Calculated properties

compound; symmetry; system; method; theoretical E_gap [eV]
rhombohedral Cd₄MgS₃Te₂; R3m, rhombohedral; -; DFT-HSE06; 0.86
rhombohedral BSe; R3̄m, rhombohedral; at 0.5 GPa; HSE06+D3(BJ); 2.40